First-principles data

Al2S2IBr [Cm, no. 8] by r2SCAN+rVV10 -> minimum aluminum–bromine bond distance d_min 2.26 Å, minimum aluminum–sulfur bond distance d_min 2.31 Å, minimum aluminum–iodine bond distance d_min 2.47 Å
Zr2Ta3Mo [R-3m, no. 166] by DFT (r2SCAN) -> minimum tantalum–molybdenum bond distance d_min 2.68 Å, minimum zirconium–tantalum bond distance d_min 3.12 Å